When trigonal LiCrS$_2$ (space group P$\bar{3}$m1, #164) is calculated with LDA (remark: not the ground state; doubtful: it includes the strain energy of another functional's geometry), the energy of formation is -1.15 eV/atom.

We ran BEEF-vdW on monoclinic Ag$_3$SbO$_4$ (space group C2/c, #15) (remark: doubtful: it includes the strain energy of another functional's geometry) and found that its energy of formation is -0.62 eV/atom.

When orthorhombic In$_3$Ga$_2$NSb$_4$ (space group Imm2, #44) is calculated with r²SCAN, the energy of formation is 0.00 eV/atom.

We ran vdW-DF-cx on tetragonal Ba$_2$Ag$_4$Sn$_3$Bi (space group P$\bar{4}$m2, #115) (remark: doubtful: it includes the strain energy of another functional's geometry) and found that its energy of formation is -0.43 eV/atom.

We ran r2SCAN+SOC on tetragonal Ta$_2$PtSiGe (space group I4/m, #87) and found that its energy of formation is -0.35 eV/atom.

When LaErNi4Ga2 (space group P-6m2) is calculated with r²SCAN, the energy of formation is -0.52 eV/atom.

We ran HSE on cubic Pt$_7$Al (space group Fm$\bar{3}$m, #225) (remark: doubtful: it includes the strain energy of another functional's geometry) and found that its energy of formation is -0.41 eV/atom.

We ran PET-OMat-S (machine-learned potential) on CeCoAs2 (space group P4/nmm) and found that its energy of formation is -0.85 eV/atom.

When SrMgZnSi2 (space group P42/mmc) is calculated with PET-OMat-S (machine-learned potential), the energy of formation is -0.31 eV/atom.

We ran TPSS on Y2ScBN4 (space group I-4m2) (remark: doubtful: it includes the strain energy of another functional's geometry) and found that its energy of formation is -0.89 eV/atom.

When monoclinic AuGaSTe (space group Cc, #9) is calculated with PET-MAD-S 1.6 (machine-learned potential), the energy of formation is -0.39 eV/atom.

When Mg3YLu2Co2Au (space group Amm2) is calculated with r²SCAN, the energy of formation is -0.22 eV/atom.

We ran LDA on cubic Zn$_4$N (space group Pm$\bar{3}$m, #221) and found that its energy of formation is 0.33 eV/atom.

When triclinic Ge$_3$H$_{10}$Cl$_2$N$_2$O$_4$ (space group P$\bar{1}$, #2) is calculated with rVV10, the energy of formation is -0.06 eV/atom.

When monoclinic CuFe$_2$Se$_4$ (space group C2/m, #12) is calculated with HSE, the energy of formation is -0.29 eV/atom.

We ran r²SCAN on hexagonal La$_3$CoInS$_7$ (space group P6$_3$, #173) (magnetic ordering: ferromagnetic) (remark: doubtful: it includes the strain energy of another functional's geometry) and found that its energy of formation is -1.77 eV/atom.

We ran WC on cubic Cu$_7$Fe (space group Fm$\bar{3}$m, #225) (remark: not the ground state; doubtful: it includes the strain energy of another functional's geometry) and found that its energy of formation is 0.12 eV/atom.

When NbRuCu (space group I4mm) is calculated with r²SCAN, the energy of formation is -0.13 eV/atom.

We ran LDA on pyrochlore Lu$_2$Os$_2$O$_7$ (remark: doubtful: it includes the strain energy of another functional's geometry) and found that its energy of formation is -2.40 eV/atom.

We ran LDA on tetragonal Ti$_3$Pt$_4$Bi$_4$ (space group I$\bar{4}$2m, #121) (remark: doubtful: it includes the strain energy of another functional's geometry) and found that its energy of formation is -0.41 eV/atom.

When LaAu2 (space group Cmmm) is calculated with r²SCAN, the energy of formation is -0.90 eV/atom.

When orthorhombic PtAu$_2$Cu$_4$ (space group Cmmm, #65) is calculated with LDA (remark: doubtful: it includes the strain energy of another functional's geometry), the energy of formation is 0.02 eV/atom.

When trigonal ZrPt$_3$Se$_5$Te$_3$ (space group P3m1, #156) is calculated with r2SCAN+rVV10, the energy of formation is -0.57 eV/atom.

We ran GGA-PBEsol on PtZn2Al (space group P63/mmc) and found that its energy of formation is -0.51 eV/atom.